Simulation summary

compound; space group; system; theory; minimum W–Se interatomic distance in charge state +2 [angstrom]; off-center displacement of W (charge state +2) [angstrom]; minimum W–Se interatomic distance in charge state +1 [angstrom]; off-center displacement of W (charge state +1) [angstrom]; minimum W–Se interatomic distance in charge state 0 [angstrom]; off-center displacement of W (charge state 0) [angstrom]
ordered Mg0.25Zn0.75Se; P-43m; W on the Zn site, atomically ordered alloy; DD-RSH-CAM; 2.43; 0.01; 2.49; 0.03; 2.55; 0.01